DFT results

compound & space group & case & method & remark & result \\
\hline
Y$_4$CAs & #15 & - & r2SCAN+rVV10 & - & intraband plasma frequency 1.18 eV; root-mean-square Fermi velocity 1.78 ×10⁵ m/s; ρ·λ 66.7 ×10⁻¹⁶ Ω m²; lowest plasma frequency ω$_p$ 0.87 eV; highest plasma frequency ω$_p$ in any direction 1.35 eV; resistivity scaling figure of merit ρλ for the best axis 53.8 ×10⁻¹⁶ Ω m² \\
Ba8Rh2Au3 & C2/m & - & r2SCAN meta-GGA & - & electric field gradient V$_{zz}$ at Rh 2.73 ×10²¹ V/m²; EFG asymmetry parameter η at the Rh site 0.89 \\
CsAuI$_2$Cl$_2$ & #14 & - & r2SCAN+rVV10 & - & size of the Au NMR quadrupolar coupling C$_Q$ 134 MHz; highest zero-field quadrupole resonance frequency of the Au nuclei 69.4 MHz \\
Y$_2$MnGa$_3$ & #194 & - & r2SCAN with spin–orbit coupling & - & magnetic anisotropy energy density 0.14 MJ/m³; anisotropy energy E$_{ani}$ 0.10 meV per magnetic atom; anisotropy field 1.0 T; κ (magnetic hardness) 1.20; theoretical maximum energy product 24 kJ/m³ \\
Ta8Nb2Au & C2/m & - & r2SCAN meta-GGA & - & electric field gradient V$_{zz}$ at Au 24.2 ×10²¹ V/m²; EFG asymmetry parameter η at the Au site 0.16 \\
SrAs$_2$O$_6$ & #162 & substitutional Cl impurity at the O site & r2SCAN with HSE06 band edges & further charges may be stable & emission FWHM at 300 K for hole capture in charge state -1 0.76 eV \\
SrBi$_2$O$_6$ & #162 & Sr self-interstitial, Δμ from equilibrium with the host's decomposition products & r2SCAN with HSE06 band edges & further charges may be stable & formation energy with the Fermi level at midgap 0.66 eV \\
CoW$_2$Cl$_{10}$ & #9 & - & HSE06 hybrid DFT & - & theoretical energy band gap of an isolated layer 0.58 eV \\